Computed values

Task: estimate the rev-vdW-DF2 result for an ordered monolayer of the phosphonic acid C6H7O3P (R-PO(OH)2 → RPO3H* + ½ H2, R = phenyl) on bare ZrN(100) (3.82 molecules per nm², 2 per cell) (remark: this kind of calculation missed its lab check).
Answer: monolayer thickness (top atom of the uncoated surface to top atom of the molecules, excluding H) 6.8 angstrom

Task: estimate the BEEF-vdW on rev-vdW-DF2 geometries result for an ordered monolayer of the alcohol C10H5F17O (R-OH → RO* + H*, R = 1H,1H,2H,2H-perfluorodecyl, H* on a surface anion) on clean GaN(10-10) (remark: this kind of calculation missed its lab check).
Answer: most stable coverage by energy per molecule (among 2.03, 2.43 and 3.04) 3.04 molecules/nm²

Q: What does r2SCAN ΔSCF give for a Zn atom (neighbours O at 1.87, 1.91 and 1.93 Å; nearest metal Zn at 2.79 Å; 2.8 Å from the defect) at an O vacancy (charge +2; the missing O was bonded to 4 Zn; nearest metals Zn at 2.0 Å, Zn at 2.4 Å, Zn at 2.8 Å, Zn at 2.8 Å and Zn at 3.1 Å) in amorphous indium-zinc oxide (1:2 In:Zn) (remark: not checked against measurements; a learned potential made the glass; includes a lasting rearrangement of the glass; without the cell's charged background, about 0.2 eV higher per unit of positive charge)?
A: The core-electron binding energy shift ΔCEBE of Zn 2p from the Zn mean in the defect-free film is 0.92 eV.

Task: estimate the HSE06 on r2SCAN+rVV10 geometries result for wurtzite CaO with 4 Be on Ca sites in a 16-formula-unit supercell (one quasi-random cell, stress-free) (remark: not checked against measurements; the wurtzite cell is probably only metastable; the wurtzite cell's phonons weren't tested).
Answer: energy relative to the rock-salt phase 96.0 meV per formula unit

Q: What does ωB97M-V/C-PCM//B3LYP-D4 give for the aqueous cleavage of the Si-As bond of SiF3-AsH2 (a cluster model of arsenic-doped silicon) by water (3 further explicit waters, in pure water, associative path) (remark: this method missed its lab check; in ωB97M-V/SMD it lies below a neighboring minimum, so is no barrier from that side)?
A: The Gibbs free energy of the first transition state (Si-O bond formation) relative to the separated reactants at 25 °C is 29.5 kJ/mol and the ΔG‡(TS2, H transfer) measured from the separated reactants at 25 °C is 20.6 kJ/mol.

Task: estimate the rev-vdW-DF2 result for HfH(cyclo[CCHCHCHCH])(NH) adsorbed on Hf/N-terminated HfN(100).
Answer: nearest surface N distance from adsorbate Hf 2.17 angstrom, shortest bond from adsorbate Hf to surface Hf 3.06 angstrom, nearest surface Hf distance from adsorbate C 2.31 angstrom, nearest surface Hf distance from adsorbate H 2.04 angstrom, nearest surface Hf distance from adsorbate N 2.16 angstrom and r_max(Hf–C), adsorbate-internal bonds 2.56 angstrom

Task: estimate the HSE06-D3//r2SCAN+rVV10 result for CH4 adsorbed on the clean GaP(110) surface (coverage 0.80 per nm², intact) (remark: the same calculation in r2SCAN+rVV10 missed its lab check).
Answer: E_ads (negative for stable adsorption) -0.23 eV

Q: What does DFT-HSE06 give for a C–Ta defect pair (CO–TaHf) in monoclinic hafnium oxide in P2_1/c (charge +2, spin 1/2, on the O site with 3 Hf at a mean 2.08 Å, about C1 symmetry, nucleus: O with 1 Ta at 2.01 Å and 2 Hf at 2.11 to 2.20 Å, 2.6 Å from the atom with the most spin)?
A: The isotropic part of the ¹⁷O hyperfine tensor is -13.9 MHz, the anisotropic ¹⁷O hyperfine coupling constant b (A∥ = a + 2b) is -8.70 MHz, the oxygen-17 quadrupole coupling constant (QCC) is -2.06 MHz, the electric field gradient asymmetry parameter is 0.45, the integrated spin magnetization in the atom's Voronoi volume is 0.057 electrons and the atomic s spin population ρ_s (PAW sphere) is 0.002 electrons.

Task: estimate the DFT-PBEsol result for the band of the Ir-C stretch of CH2 bonded to C and Ir (one mode per cell) at the reacting site after the step Ru(EtCp)2 → C14H17Ru* + H* (Ru(EtCp)2 dissociates at a C-H bond of an ethyl's CH3) on O/Ir(111) at θ = 1/4 ML, fcc hollow sites, (2×2) (1.0 nm² cell) (remark: the product may have lower forms).
Answer: ⟨d⟩ of the stretching bonds 2.109 angstrom

Q: What does DFT-HSE06 give for interstitial W in GaAl3P4 in P-43m (an ordered alloy) (remark: a lower state may be missing; a further charge may be stable; this method missed its lab check)?
A: The q_min (lowest stable charge state) is 0.00 e.

Task: estimate the harmonic transition-state theory on RPBE//rev-vdW-DF2 result for the reaction SiHCl3* → SiCl3* + H* on Ru/Si-terminated CsCl-type RuSi(110) precovered with 12.3 O per nm² (0.97 nm² cell) (remark: the layer has a lower arrangement that the search missed; the barrier may be too high, as the path starts above the reactants' lowest state; the surface itself rearranges; counts from the reactant's rearranged layer; the top may be too high, as its layer is in a higher form than the reactant's; the search may have missed a lower arrangement of the layer; may include a further rebuilding of the surface; may be too fast, as any rise to the separated fragments isn't counted).
Answer: log10 of the probability of reaction per impinging gas molecule at 300 °C, provided the layer does not block it -25.2

Task: estimate the PW6B95-D3(BJ)//ωB97X-D3(BJ) result for SiCl3NH2 + NH3 → SiCl2(NH2)2 + HCl (gas-phase protonolysis).
Answer: heat of reaction ΔH at 298 K 16.4 kJ/mol

Q: What does r2SCAN+rVV10 give for the etch step (*O)3SiF + HF(g) → (*O)2SiF2 + *OH (HF breaking the Si-O back bond; biaxially strained by +2%) on α-cristobalite SiO2(101) slab terminated by 4.9 single Si–OH groups per nm² of surface (1.70 nm² cell)?
A: The calculated gap between the highest occupied and lowest unoccupied levels of the thin slab before reaction, including surface states is 6.60 eV, the calculated E_g of the thin slab at the TS, surface states included is 6.50 eV and the calculated HOMO–LUMO gap of the thin slab with the reaction products adsorbed, including surface states is 6.49 eV.

Task: estimate the HSE06 ΔSCF on r2SCAN+rVV10 geometries result for a surface O atom (bonded to 2 Zr, and to Zr of the adsorbate; 0.3 Å below the adsorbate-free surface's top heavy atom; one of 2 alike) beside the adsorbed product of the step O-H* + (O)2Zr(C5H5)(NMe2)* → (O)3Zr(C5H5)* + HNMe2 (earlier: ZrCp(NMe2)3 binds at O-H and loses NMe2 as HNMe2, then the grafted group loses NMe2 as HNMe2 to another O-H) on OH-terminated m-ZrO2(-111) (4.5 bridging OH nm⁻²) (coverage 0.75 per nm²) (remark: its lab check passed, but had no case like this; the product may have lower forms).
Answer: binding energy E_b of the oxygen 1s level with respect to the vacuum level of the surface without adsorbates (calibrated to one measured line) 534.82 eV and O 1s binding energy shift relative to the substrate peak 0.19 eV

Task: estimate the LAK on r2SCAN geometries result for a hydroxyl's H at an O vacancy holding two H (charge +2) in amorphous gallium-zinc oxide (1:1 Ga:Zn) (remark: such values missed their lab check, which had only other elements; a learned potential made the glass; some sites include a lasting rearrangement of the glass).
Answer: ²H C_Q magnitude (mean of 8 sites) 0.269 MHz, smallest ²H NMR quadrupolar coupling magnitude C_Q in a set of 8 sites 0.242 MHz, upper end of the range of ²H C_Q magnitudes at 8 sites 0.301 MHz, 1σ scatter of absolute ²H C_Q values over 8 sites 0.019 MHz, average absolute quadrupolar coupling constant C_Q of H-2, 3 sites with its O bonded to 2 Ga 0.273 MHz and average absolute quadrupolar coupling constant C_Q of H-2, 3 sites with its O bonded to 3 Zn 0.254 MHz

Task: estimate the r2SCAN ΔSCF on r2SCAN+rVV10 geometries result for a C atom (in CH3In; bonded to 3 H and In) of reacted InMe3 (split into CH3In (on Cu) and 2 × CH3 (on Cu)) on uncovered (100) face of copper (coverage 0.99 per nm²) (remark: its lab check passed, but had no case like this; other products may be lower; a charge-transfer final state, so the main line may lie higher).
Answer: E_B(C 1s) (E_F = 0, calibrated to one experimental line) 283.85 eV

Q: What does LAK on r2SCAN geometries give for a Zn atom (with a share of the trapped electrons; neighbours O at 2.00, 2.18 and 2.19 Å; nearest metal Ga at 2.52 Å; 1.5 Å from the defect) at an O vacancy (charge 0; the missing O was bonded to 2 Ga and 1 Zn; nearest metals Zn at 1.5 Å, Ga at 1.9 Å, Ga at 2.4 Å, Zn at 3.2 Å and Zn at 3.4 Å) in amorphous Ga-Zn oxide (Ga:Zn = 1:2) (remark: such values missed their lab check; a learned potential made the glass)?
A: The electric quadrupole interaction constant C_Q(⁶⁷Zn) is -29.1 MHz and the quadrupolar asymmetry parameter η_Q is 0.11.

Q: What does HSE06 on r2SCAN geometries give for an O atom (neighbours Ga at 1.89 Å (which has 4 O), Ga at 1.92 Å (5 O), Zn at 1.92 Å (4 O); H at 2.25 Å; 2.25 Å from the defect) at interstitial H (charge -1; as H on metal; nearest metals Ga at 1.6 Å, Ga at 1.7 Å, Ga at 2.8 Å, Ga at 3.0 Å and Ga at 3.1 Å) in amorphous gallium-zinc oxide (5:1 Ga:Zn) (remark: such values missed their lab check; a learned potential made the glass; usually not the lowest form at this charge)?
A: The oxygen-17 quadrupolar coupling C_Q is 5.62 MHz and the quadrupolar asymmetry parameter η_Q is 0.58.

Q: What does r2SCAN+rVV10 give for initially bare Ta(110), after adsorbing 19.6 Cl per nm² (0.92 nm² cell) (remark: a rebuilt layer, which a real surface needn't reach; this method missed its lab check on level shifts)?
A: The WF is 4.93 eV and the work-function difference, modified minus unmodified surface is -0.01 eV.

Task: estimate the rev-vdW-DF2//r2SCAN+rVV10 result for dicobalt hexacarbonyl tert-butylacetylene adsorbed on hydroxylated β-Ga2O3(010), with 5.8 terminal OH and 5.8 bridging OH per nm² (coverage 0.73 per nm², intact) (remark: not checked against measurements).
Answer: E_ads (negative for stable adsorption) -0.75 eV

Q: What does DFT-HSE06 give for Pd at an interstitial site (Pd_i) in θ-alumina in C2/m (in the lowest form on its migration path) (remark: not checked against measurements)?
A: The Ω_rel at q = 0 is 17.4 Å3.

Task: estimate the r2SCAN+rVV10//rev-vdW-DF2 result for SiClF* → SiCl* + F* on Co/Si-terminated CoSi2(110) (remark: the same calculation in rev-vdW-DF2 missed its lab check).
Answer: intrinsic activation energy of the surface step, from the adsorbed reactant 0.73 eV

Task: estimate the HSE06 ΔSCF result for a Si atom (bonded to 4 O at 1.61 to 1.62 Å; 4.5 Å into the amorphous SiO2 from the interface) in a stack of SiO2 on diamond(111) (remark: atoms' shifts narrowly missed their lab check; one small model of the interface; the frozen core made Si's shifts 12% too large in test molecules).
Answer: Si 2p binding energy shift relative to the average inside the amorphous SiO2 0.00 eV

Q: What does HISS give for the oxygen vacancy near the interface between HfO2 and Ga-terminated GaAs(001) (1.1 Å into the amorphous HfO2 from interface 2, the lower cation-terminated (001) face of GaAs against HfO2, at a site bonded to 1 Ga + 2 Hf, Fermi level at the VBM of GaAs, against O2 molecules) (remark: one site in one model; not checked against measurements)?
A: The formation energy, charge state +1 is 4.98 eV and the formation energy, charge state 0 is 5.44 eV.

Task: estimate the ωB97M-V/SMD//B3LYP-D4 result for the OH⁻ etching of the Si-H bond of the SiH(CH3)2-H cluster (model for H-rich SiC or SiCO) in water (3 further explicit waters, etchant at 1 mol/L, associative path) (remark: this method missed its lab check).
Answer: gas-phase electronic term ΔE‡_gas of the Gibbs energy of activation at 25 °C -10.0 kJ/mol, ΔΔG‡_solv (continuum model, 25 °C) 29.3 kJ/mol, zero-point correction to the Gibbs free energy barrier at 25 °C 5.1 kJ/mol, thermal enthalpy contribution to the Gibbs free energy of activation at 25 °C -2.2 kJ/mol and activation entropy term −TΔS‡ at 25 °C 53.4 kJ/mol

Q: What does DFT-r2SCAN give for an O atom (bonded to 1 Ga and 3 Zn; 3.38 Å from the defect) at interstitial H (charge +1; as a hydroxyl; nearest metals Ga at 2.5 Å, Ga at 2.6 Å, Ga at 2.6 Å, Zn at 2.7 Å and In at 2.8 Å) in amorphous phase of In-Ga-Zn-O with 2:3:1 cation stoichiometry (remark: such values missed their lab check; a learned potential made the glass)?
A: The oxygen-17 quadrupolar coupling C_Q is -1.34 MHz and the quadrupolar asymmetry parameter η_Q is 0.51.

Task: estimate the RPBE on r2SCAN geometries result for a substitutional Sc atom (ScTi) in titanium (Ti) in P6_3/mmc (remark: not checked against measurements).
Answer: dissolution energy of Sc, referenced to bulk Sc 0.25 eV

Q: What does PBEsol on r2SCAN geometries give for dissolved Zr in Ni2Al3 in P-3m1 (rich limits set by the pure elements or spontaneous vacancies, ignoring other compounds) (remark: the same calculation in r2SCAN missed its lab check; this route is in doubt)?
A: The activation energy for Ni-vacancy-mediated diffusion at equilibrium under Ni-rich conditions, referenced to the most stable site is 6.51 eV, the equilibrium activation energy Q for diffusion via Al vacancies in the Ni-rich limit, measured from its lowest-energy site is 2.52 eV, the equilibrium activation energy Q for diffusion via Ni vacancies in the Al-rich limit, measured from its lowest-energy site is 2.38 eV and the activation energy for Al-vacancy-mediated diffusion at equilibrium under Al-rich conditions, referenced to the most stable site is 3.58 eV.

Task: estimate the harmonic transition-state theory on RPBE//rev-vdW-DF2 result for the reaction HCOOH* → HCO* + OH* on Ru(0001) precovered with 1.3 chd per nm² (1.59 nm² cell, chd: 1,3-cyclohexadiene) (remark: the search may have missed a lower arrangement of the layer).
Answer: log10 k_f(200 °C) in s⁻¹ 7.1, log10 k_f(300 °C) in s⁻¹ 8.0 and log10 k_f(400 °C) in s⁻¹ 8.6

Task: estimate the PBEsol on HSE06 geometries result for Ga on Hf's site next to Ta on Hf's site in HfZrO4 in Pc (polar orthorhombic phase, Hf and Zr in alternate (001) planes, charge -1, spin 1/2, about C1 symmetry, nucleus: Ta with 7 O at 1.98 to 2.33 Å, part of the defect and with the most spin) (remark: transition-metal guests' couplings missed their lab check; much of the isotropic part may be the PAW potential's error; the PAW potential made test molecules' isotropic parts too large; the orbital term is left out, and may be large; the isotropic part lacks core polarization).
Answer: isotropic hyperfine coupling constant of ¹⁸¹Ta -240 MHz

Q: What does RPBE on r2SCAN geometries give for Mn impurity in titanium diboride (TiB2) in P6/mmm (rich limits set by the pure elements or spontaneous vacancies, ignoring other compounds) (remark: not checked against measurements; may not be converged with the cell's size; this route is in doubt)?
A: The equilibrium interstitial diffusion activation energy Q in the Ti-rich limit, measured from its lowest-energy site is 5.67 eV and the equilibrium interstitial diffusion activation energy Q in the B-rich limit, measured from its lowest-energy site is 8.77 eV.

Task: estimate the HISS result for Se on O's site in wurtzite ZnO in P63mc (net spin 1 μB at charge +1 and 0 μB at charge 0) (remark: such values missed their lab check).
Answer: emission bandwidth at 0 K for electron capture by a center of charge +1 0.41 eV